Formula & Space group & Method & Result \\
\hline
RbAlF4 & I4/mcm & r2SCAN & electron effective mass in the ab plane 0.51 m0; electron m* (∥ c) 0.53 m0 \\
tetragonal Pb2ZrTiO6 & P4mm, no. 99 & r2SCAN & electron effective mass in the ab plane 0.75 m0 \\
Nb3SeI3Br4 & P3m1 & r2SCAN+rVV10 & electron effective mass in the ab plane 4.9 m0; electron m* (∥ c) 1.1 m0 \\
C4H6FeO6 & P212121 & r2SCAN+U+rVV10 & electron effective mass along b 6.2 m0 \\
rhombohedral Rb3Sc3TiSe8 & R-3m, no. 166 & r2SCAN+rVV10 & electron effective mass in the ab plane 1.3 m0; electron m* (∥ c) 4.2 m0 \\
Rb2Sc2NpTe6 & C2/m & r2SCAN+rVV10 & effective electron mass in the a direction 2.3 m0; electron effective mass along b 2.9 m0 \\
rhombohedral Ca3Rh2(SeO3)6 & R-3c, no. 167 & r2SCAN & electron effective mass in the ab plane 3.8 m0; electron m* (∥ c) 5.2 m0 \\
CsLiCd3O4 & Cm & r2SCAN & electron eff. mass (9° off the (100) normal) 0.26 m0; electron effective mass along b 0.28 m0; effective mass mn* for electrons 9° away from the c axis 0.33 m0 \\